First-principles data

β-phase Si3N4 (0001) surface functionalized with fluorine at 6.0 atoms/nm² and NH at 6.0 groups/nm², etch step (*N)2SiF2 + CH3F(g) → (*N)SiF3 + *N(CH3) (CH3F breaking the Si-N back bond; once the site has reacted with 1 HF; the site also has a dative bond to *NH2), computational cell spanning 1.50 nm² in the surface plane; r2SCAN+rVV10; Si-F distance at the transition state (a bond that the reaction forms) 1.77 Å; N-C distance at the transition state (a bond that the reaction forms) 2.39 Å; fluorine–carbon separation in the transition state for the bond that breaks 2.05 Å; silicon–nitrogen separation in the transition state for the bond that breaks 1.95 Å; lower bound on the imaginary frequency of the transition state 431 1/cm